Within rev-vdW-DF2//r²SCAN+rVV10, BCl3 adsorbed at the bare (10-10) face of β-Si3N4 (coverage 0.76 per nm², reacted: split into BCl2 (on N) and Cl (on Si), 1 B-Cl bond opened) (remark: not checked against measurements; other products may be lower) is found to have a reactive adsorption energy from the gas (negative if exothermic) of -4.22 eV.
AlMe2(OiPr) adsorbed on fluorinated rutile TiO2(110), with 5.2 terminal F and 5.2 bridging F per nm² (coverage 0.87 per nm², reacted: split into AlC3H7O (on F and O) and C2H6 (unbound), 2 Al-C bonds opened and 1 C-C bond formed) was studied in rev-vdW-DF2//r²SCAN+rVV10 (remark: not checked against measurements; electrons probably enter the slab's conduction band, so it's sensitive to the cell and method; depends on the slab's thickness; counts from the monomer, though the vapour can be largely dimers; the surface is metastable, as it has a lower form; other products may be lower), where its reactive adsorption energy from the gas (negative if exothermic) equals -4.32 eV.